DFT results

## amorphous Ga-Zn mixed oxide with a molar Ga-to-Zn ratio of 5:1, Zn atom (bonded to 4 O; 2.95 Å from the defect) at interstitial H (charge -1; as a hydroxyl; nearest metals Ga at 2.3 Å, Ga at 2.3 Å, Zn at 3.0 Å, Ga at 3.0 Å and Ga at 3.1 Å)
r2SCAN results
remark: such values missed their lab check; a learned potential made the glass; the structure isn't a minimum in HSE06; metals trap two of the electrons
electric quadrupole interaction constant C_Q(⁶⁷Zn): 23.5 MHz
quadrupole asymmetry parameter η: 0.15

## amorphous Ga-Zn mixed oxide with a molar Ga-to-Zn ratio of 1:1, Zn atom (bonded to 4 O; 3.47 Å from the defect) at an O vacancy (charge 0; the missing O was bonded to 2 Ga and 1 Zn; nearest metals Zn at 1.5 Å, Ga at 1.6 Å, Ga at 2.5 Å, Zn at 3.0 Å and Ga at 3.3 Å)
LAK on r2SCAN geometries results
remark: such values missed their lab check; a learned potential made the glass
electric quadrupole interaction constant C_Q(⁶⁷Zn): 10.5 MHz

## amorphous Ga-Zn mixed oxide with a molar Ga-to-Zn ratio of 1:5, Zn atom (bonded to 4 O and 1 H; to 4 O without the defect; 1.77 Å from the defect) at an O vacancy holding one H (charge -1; as H on metal; the missing O was bonded to 1 Ga and 3 Zn; nearest metals Ga at 1.7 Å, Zn at 1.8 Å, Zn at 2.3 Å, Zn at 2.6 Å and Zn at 3.1 Å)
r2SCAN results
remark: such values missed their lab check; a learned potential made the glass; it may ionize in a larger cell; metals trap two of the electrons, and in HSE06 such forms are almost never as stable as charge +1; the sign means little, as η is near 1
electric quadrupole interaction constant C_Q(⁶⁷Zn): -23.6 MHz
quadrupole asymmetry parameter η: 0.94

## amorphous mixed oxide of indium, gallium and zinc in the atomic proportions 1:3:2, Zn atom (bonded to 5 O; 2.81 Å from the defect) at interstitial H (charge -1; as a hydroxyl; nearest metals Zn at 2.4 Å, Ga at 2.4 Å, In at 2.7 Å, Zn at 2.8 Å and Zn at 2.8 Å)
r2SCAN results
remark: such values missed their lab check; a learned potential made the glass; metals trap two of the electrons, and in HSE06 such forms are almost never as stable as charge +1
electric quadrupole interaction constant C_Q(⁶⁷Zn): -21.1 MHz
quadrupole asymmetry parameter η: 0.50

## amorphous In-Zn mixed oxide with a molar In-to-Zn ratio of 1:3, Zn atom (bonded to 4 O; 2.97 Å from the defect) at an O vacancy holding one H (charge -1; as H on metal; the missing O was bonded to 2 In and 2 Zn; nearest metals Zn at 2.1 Å, In at 2.2 Å, In at 2.3 Å, Zn at 2.8 Å and Zn at 3.0 Å)
r2SCAN results
remark: such values missed their lab check; a learned potential made the glass; it may ionize in a larger cell; metals trap two of the electrons, and in HSE06 such forms are almost never as stable as charge +1
electric quadrupole interaction constant C_Q(⁶⁷Zn): -19.6 MHz
quadrupole asymmetry parameter η: 0.66

## amorphous mixed oxide of indium, gallium and zinc in the atomic proportions 1:3:6, Zn atom (bonded to 3 O; to 4 O without the defect; 1.78 Å from the defect) at an O vacancy (charge 0; the missing O was bonded to 1 Ga and 3 Zn; nearest metals Ga at 1.6 Å, Zn at 1.7 Å, Zn at 1.8 Å, Zn at 2.7 Å and Zn at 3.0 Å)
HSE06 on r2SCAN geometries results
remark: such values missed their lab check; a learned potential made the glass
electric quadrupole interaction constant C_Q(⁶⁷Zn): -21.2 MHz

## amorphous In-Zn mixed oxide with a molar In-to-Zn ratio of 1:5, Zn atom (bonded to 4 O; 3.42 Å from the defect) at interstitial H (charge -1; as H on metal; nearest metals Zn at 1.7 Å, In at 1.9 Å, In at 2.8 Å, Zn at 2.8 Å and Zn at 2.9 Å)
r2SCAN results
remark: such values missed their lab check; a learned potential made the glass; usually not the lowest form at this charge
electric quadrupole interaction constant C_Q(⁶⁷Zn): -25.3 MHz
quadrupole asymmetry parameter η: 0.68

## amorphous Ga-Zn oxide (Ga:Zn = 2:1), Zn atom (bonded to 4 O; 3.74 Å from the defect) at an O vacancy holding two H (charge 0; as two H on metals; the missing O was bonded to 2 Ga and 2 Zn; nearest metals Zn at 1.7 Å, Ga at 2.0 Å, Ga at 2.2 Å, Zn at 2.4 Å and Zn at 3.5 Å)
HSE06 on r2SCAN geometries results
remark: such values missed their lab check; a learned potential made the glass; the sign means little, as η is near 1
electric quadrupole interaction constant C_Q(⁶⁷Zn): 17.4 MHz